Computed values

Formula  Space group  System  Functional  Magnetic moment [μB per atom]
MnSn6  #63  1 GPa  r²SCAN  0.5